Computed values

crystal  space group  system  functional  result
CoCuAl  F-43m  Ni substituting for Cu, 1 in 16  DFT (r2SCAN)  lattice constant a 5.579 angstrom; average distance from the dopant site to its 8 nearest neighbors 2.393 angstrom; per-atom volume change ΔV/V0 5.524 %
La3ZnN  R-3c  B replacing N, 1 out of 6  DFT (r2SCAN)  lattice constant a 7.204 angstrom; c-axis length 17.64 angstrom; average distance from the dopant site to its 6 nearest neighbors 2.666 angstrom; per-atom volume change ΔV/V0 2.213 %